First-principles data

Task: estimate the ωB97X-D3(BJ) result for the product complex of the gas-phase ligand exchange SiH2(CH3)(N(CH3)2) + Al(CH3)3 → SiH(CH3)2(N(CH3)2) + AlH(CH3)2 (singlet).
Answer: distance between the Al and H atoms that become bonded in the reaction 1.62 angstrom and Al-H Mayer bond order (bond formed by the reaction) 0.92

Task: estimate the ωB97X-D3(BJ) result for the gas-phase reaction of AlH(CH3)2 with CH3CH(CH3)OH to form Al(CH3CH(CH3)O)(CH3)2 by proton transfer and H2 elimination.
Answer: length of the first reactant's aluminum–hydrogen bond undergoing reaction 1.59 angstrom, Al–H Mayer bond order in the first reactant (reacting bond) 0.94, net charge on the Al atom in reactant 1 by Hirshfeld partitioning 0.55 e, separation between the H and O atoms of the second reactant's reacting bond 0.96 angstrom and Mayer bond order (MBO) of the reactive H–O bond in the second reactant 0.98